zinc-blende BeO
functional: LDA
static dielectric constant: 6.8
observed: BeO (hexagonal, P63mc): static permittivity 6.4

Cd2GeSiN4 (space group I-4, No. 82), fixed Zn2GeSiN4 cell
functional: GAM
static dielectric constant: 9.5